Computed values

When a near-interface V_Si in the HfO₂/SiO₂/Si(001) gate stack (site coordinated to 4 Si in the Si layer, 1.7 Å below its upper (001) interface with SiO₂ (interface 1)) is calculated with HISS (remark: one site in one model; shallow levels aren't counted; a nearby site is lower; a lower state of another sort isn't counted; the defect moves or rebonds away from this site; includes a wider rearrangement of the stack), the preferred charge state for a Fermi level at the Si valence-band edge is 2 e and the charge state of lowest formation energy at the Si conduction band minimum is -1 e. We ran r2SCAN+rVV10 on the band of the umbrella of CH3 bonded to C (3 modes per cell) at the reacting site after the step Ru(dmbd)(CO)3 → Ru(dmbd)(CO)2* + CO* (dmbd = 2,3-dimethylbutadiene) on bare Al(111) (1.1 nm² cell) (remark: not checked against measurements; the product may have lower forms) and found that its per-cell infrared absorption intensity for light polarized normal to the surface is 1.9 km/mol. When nitrogen vacancy near the HfO₂/GaN(0001) interface (0.9 Å deep in GaN from interface 2, the N-polar (0001̄) face of GaN in contact with HfO₂, coordinated by 3 Ga and 1 Hf) is calculated with TASK (remark: one site in one model; one charge is only metastable; the same calculation in HSE06 missed its lab check), the thermodynamic charge transition level ε(-1/-2) referenced to the GaN valence band maximum is 3.39 eV and the thermodynamic charge transition level ε(-1/-3) referenced to the GaN valence band maximum is 3.20 eV. We ran optB88-vdW//rev-vdW-DF2 on the reaction Ru(acac)2(CO)2* → Ru(acac)2(CO)* + CO* on Ru(0001) precovered with 4.4 C2H5 per nm² (1.59 nm² cell, acac: acetylacetonate) (remark: the same calculation in rev-vdW-DF2 missed its lab check on clean surfaces' barriers; the layer rearranges into a higher form than its reference, and a lower one may exist; the search may have missed a lower arrangement of the layer; any barrier to entering the layer is left out) and found that its transition-state level on the energy profile, with the gas-phase reactant as zero is -1.38 eV.